| compound | symmetry | case | functional | remark | result | measured |
|---|---|---|---|---|---|---|
| rhombohedral Ga4Al3Sb7 | R3 | neutral Cu_{i} center, 28-atom cell | SCAN+rVV10 | - | calculated largest Eg near the Fermi energy 0.478 eV; calculated energy separation between the highest filled and lowest empty states 0.000 eV | - |
| monoclinic Ba3Sr3BiSb2Cl3 | Cm | - | HISS | - | hole eff. mass (directional harmonic avg.) 0.621 m_e; highest Gamma-point phonon wavenumber of the calculated cell 137.4 1/cm; mixing energy relative to BaSrSbCl and BaSrBiCl in the R3m structure -0.516 meV/atom | - |
| chalcopyrite CuBSe2 | - | Hf_{Cu} center, 1 in 8 | PBEsol | doubtful: the moment doesn't fit the electron count, so bands are partly filled on this k-mesh | total spin moment per cell 1.19 μB; highest spin moment of any atom 0.483 μB | - |
| tetragonal Y4Ni3Bi8 | P-4m2 | neutral V_{Ni} center (site 3 of 3), 30-atom cell, from the pure elements | PBEsol | - | formation enthalpy 0.51 eV | - |
| triclinic Sc10FeRu | P-1 | - | PBEsol | - | electronic DOS in a window of about ±0.4 eV centered on the Fermi energy 1.187 states/eV per atom; isotropic shear modulus μ (Hill approximation) 35.26 GPa; Young's modulus (Voigt–Reuss–Hill average) 89.92 GPa; highest Gamma-point phonon wavenumber of the calculated cell 268.9 1/cm; mixing energy relative to Sc5Fe and Sc5Ru in the C2/m structure 2.343 meV/atom; VRH Poisson's ratio 0.275 | - |
| Sc2N | - | slab cut parallel to the (001) plane, about 7 Å thick | vdW-DF3-opt1 | - | calculated energy band gap 0.00 eV | - |
| HgZn2S2Se | R3m | - | MACE-MPA-0 (machine-learned potential) | - | minimum optical phonon frequency ω_min at the Γ point (imaginary modes negative) 33.92 1/cm | - |
| trigonal InGa3TeSe3 | P3m1 | I_{Se} center (site 2 of 3), 1 in 12 | HSE06+D3(BJ) | doubtful | calculated largest Eg near the Fermi energy 0.866 eV | - |
| monoclinic Cs2HfCl4Br2 | C2/m | (001) surface, 12.2 Å film | PBEsol | - | IP 6.48 eV | - |
| trigonal Nb4V2Mo3 | P-3m1 | (10-10) surface, 3.9 Å film | HISS | - | calculated energy band gap 0.00 eV | - |
| CaRuRhC2 | I-4m2 | Pd substituting for Ru, 1 in 5 | r2SCAN | - | electronic DOS in a window of about ±0.4 eV centered on the Fermi energy 0.290 states/eV per atom | - |
| cubic Rh2NiGe | Fm-3m | (110) surface, 8.3 Å film | HISS | doubtful: the run may have ended in a false, metastable or unconverged electronic or spin state | vacuum work function 4.73 eV | - |
| trigonal Ta2C | P-31m | (11-20) surface, 10.7 Å film | HSE06 | - | calculated energy band gap 0.00 eV | bulk Ta2C (hexagonal L'3 type, P63/mmc): band gap 0 eV (a metal, no gap) |
| hexagonal Nb2V3Al | P63/mmc | (10-10) surface, 8.4 Å film | r2SCAN | - | nearest-neighbor distance averaged over all atoms 2.512 Å; distance between the top and bottom atomic planes of the slab 7.320 Å; minimum atomic pair distance r_min 1.872 Å | - |
| monoclinic Al5As3Sb2 | Cm | Sn_{Sb} center (site 1 of 2), 1 in 6 | HSE06 | - | calculated largest Eg near the Fermi energy 0.964 eV; calculated energy separation between the highest filled and lowest empty states 0.000 eV | - |
| rhombohedral BaPb2Nb2O8 | R3m | - | mBJ | - | hole eff. mass (directional harmonic avg.) 1.465 m_e | - |
| rhombohedral Mo2AlC | R3m | - | MACE-MPA-0 (machine-learned potential) | - | E_f -0.19 eV per atom | - |
| tetragonal Co4Pt5Zn | P4/mmm | - | r2SCAN | - | magnetic moment per atom 0.99 Bohr magnetons per atom | - |
| monoclinic Hf4NbC5 | C2/m | Sc_{Hf} center (site 1 of 2), 1 in 12 | r2SCAN | - | a-axis lattice constant 5.641 Å; unit-cell edge length b 3.257 Å; cell parameter along the c axis 13.44 Å; average bond length at the dopant site (6 nearest neighbors) 2.338 Å; ΔV_atom/V_atom 0.073 % | - |
| hexagonal Ca2Mg6Y | P6/mmm | neutral V_{Mg} center, 27-atom cell, from the pure elements | rVV10 | doubtful: it includes the strain energy of another functional's geometry | formation enthalpy 1.10 eV | - |
| tetragonal BeCdO2 | I-42d | (110) surface, 9.8 Å film | HSE06 | - | calculated energy band gap 3.14 eV | - |
| tetragonal RhPt3 | I4/mmm | - | optB88-vdW | - | electronic DOS in a window of about ±0.4 eV centered on the Fermi energy 1.620 states/eV per atom | - |
| tetragonal Fe4Pt | I4/m | (110) surface, 9.2 Å film | PBEsol+DMFT | - | largest persistent d-electron local moment in the paramagnet 2.811 μB; largest equal-time local magnetic moment of any d shell 2.925 μB | - |
| monoclinic In4GaAlAs6 | Pm | neutral Al_{i} center, 24-atom cell, from the pure elements | r2SCAN | doubtful | formation enthalpy 2.28 eV | - |